Calculated properties

Calculations on Sn substituting for Ru at the Σ3 (112)[1$\bar{1}$0] symmetric tilt grain boundary in RuAl with the CsCl structure (one segregated atom for every 0.87 nm² of boundary) with GGA-PBEsol (remark: not checked against measurements) yield an energy of the solute at its most stable segregation site minus that on a substitutional site in bulk RuAl of -0.67 eV.